formula & case & theory & remark & kinetic energy of the scattered Ar [eV] & E$_{out}$/E$_{in}$ for reflected Ar [%] & polar exit angle θ$_{f}$ of scattered Ar, measured from the normal [°] & Ar scattering angle on reflection (0 = undeflected) [°] \\
\hline
(0001)-oriented graphite & one impact of a neutral 14 eV Ar atom, incident at 60° from the normal, on a line that passes 1.38 Å from C at the top and 1.31 Å from C at the top, slab at 0 K & r²SCAN molecular dynamics & not checked against measurements; one trajectory, not a mean & 9.49 & 67.8 & 66 & 54 \\